Computed values

formula, case, theory, remark, Voronoi spin population of the atom [electrons]
Si (silicon), "substitutional palladium (PdSi), charge -1, spin 1/2, about C1 symmetry, nucleus: Si with 4 Si at 2.35 to 2.36 Å, 5.97 Å from the atom with the most spin", PBEsol on HSE06 geometries, not the lowest state that a search found; the ground state is unsure, 0.028